Simulation summary

BIBO (bismuth triborate) was studied in DD-RSH-CAM with spin-orbit coupling, where its theoretical DD-RSH-CAM minimum direct gap minus fundamental gap equals 0.32 eV.

CsZnSb (space group P63/mmc, hexagonal) was studied in r²SCAN+rVV10 with independent particles and HSE06's gap, where its ε∞ (IPA) equals 8.80, its polarization anisotropy of the absorption onset equals 0.93 eV, its photovoltaic efficiency limit for an absorber thickness of 500 nm equals 28.4 % and its absorption coefficient at 589 nm equals 17.92 per μm.